Calculated properties

At the HSE06 hybrid DFT level, substitutional hafnium on the cadmium site (Hf_{Cd}) in cubic ordered Mg0.75Cd0.25Te [P-43m, No. 215] (an ordered alloy) shows a shortest Hf–Te separation, defect charge +1 of 2.82 angstrom and a magnitude of the Hf displacement from its lattice site for defect charge +1 of 0.00 angstrom.